1. amorphous SiO2 with 4.1 OH/nm², reaction O-H* + HfCp2Cl2 → O-Hf(C5H5)Cl2* + CpH (HfCp2Cl2 = dichlorobis(cyclopentadienyl)hafnium), 1.45 nm² cell: HSE06-D3(BJ)//r2SCAN+rVV10 (remark: r2SCAN+rVV10 missed its lab check on barriers; a higher saddle may lie on the way; one patch of a glass that a learned potential made; the adsorbed and transition states count from slightly different forms of the surface; the slab has a lower form) activation energy E_a referenced to the adsorbed state 1.63 eV